near-surface O out-diffusion in Ru(101̄1), the most weakly bound atom of an adsorbed layer of 10.6 O atoms/nm² (7 per cell), with the others left on the surface, from its most stable site up to 2.15 Å deep to that on the surface
functional: RPBE + harmonic transition-state theory on rescaled rev-vdW-DF2 geometries and vibrations
remark: not checked against measurements; a host atom moved far off its site
log10 k (k in s⁻¹) at 200 °C: 9.7
log10 k (k in s⁻¹) at 300 °C: 10.3
log10 k (k in s⁻¹) at 400 °C: 10.7